Computed values

isobutane adsorbed on hydroxylated α-Al2O3(0001), with 15.3 bridging OH per nm², coverage 0.73 per nm², intact by r²SCAN+rVV10 (remark: not checked against measurements) → E$_{ad}$ (negative values indicate attraction to the surface) -0.37 eV
NH$_{3}$ adsorbed on a (111) iridium surface already carrying 3.1 acetylacetonate groups per square nanometer, 1.61 nm² cell, acac: acetylacetonate by r²SCAN+rVV10//rev-vdW-DF2 (remark: the same calculation in rev-vdW-DF2 missed its lab check on clean surfaces; the layer rearranges into a higher form than its reference, and a lower one may exist; the layer has a lower arrangement that the search missed; the search may have missed a lower arrangement of the layer) → adsorption energy, with more negative values meaning stronger binding -1.07 eV
HfCl4 adsorbed on α-quartz SiO2(10-10) with 7.6 vicinal silanols per nm², coverage 0.76 per nm², intact by r²SCAN+rVV10 (remark: this method missed its lab check) → E$_{ad}$ (negative values indicate attraction to the surface) -1.02 eV
SiH$_{4}$ adsorption complex on clean Cu(100), coverage 0.99 per nm², intact by vdW-DF2 (remark: the same calculation in r2SCAN+rVV10 missed its lab check; at best metastable, as a reacted form is lower in r2SCAN+rVV10) → E$_{ad}$ (negative values indicate attraction to the surface) -0.19 eV
Zn(C2H5)2/Mo(110) (clean surface), coverage 0.89 per nm², intact by rev-vdW-DF2 (remark: the same calculation in r2SCAN+rVV10 missed its lab check; at best metastable, as a reacted form is lower in r2SCAN+rVV10) → E$_{ad}$ (negative values indicate attraction to the surface) -1.69 eV
AlMe3 adsorbed on bare β-Si3N4(0001), coverage 0.67 per nm², intact by RPBE-D3//r²SCAN+rVV10 (remark: not checked against measurements; counts from the monomer, though the vapour can be largely dimers; the surface is metastable, as it has a lower form; at best metastable, as a reacted form is lower in r2SCAN+rVV10) → E$_{ad}$ (negative values indicate attraction to the surface) -2.38 eV
MoOI2 adsorbed on Si-terminated Mo5Si3(110) by RPBE//rev-vdW-DF2 (remark: the same calculation in rev-vdW-DF2 missed its lab check) → adsorption energy, with more negative values meaning stronger binding -2.92 eV, formation energy referenced to solid Mo and gas-phase HI, H$_{2}$O and H$_{2}$ -2.49 eV
pyrrole adsorbed on Si(100)-(2×1), with one H on each dimer atom, coverage 0.85 per nm², intact by ωB97M-V//r²SCAN+rVV10 (remark: not checked against measurements) → E$_{ad}$ (negative values indicate attraction to the surface) -0.34 eV